Computed values

compound & symmetry & case & method & gap between the layers (at 12.5% tensile strain) [Å] & gap between the layers (at 15% tensile strain) [Å] \\
\hline
trigonal tin(IV) sulfide & P3̄m1, #164 & 1T, tension along [21̄1̄0], other stresses relaxed & r2SCAN+rVV10 & 2.881 & 2.842 \\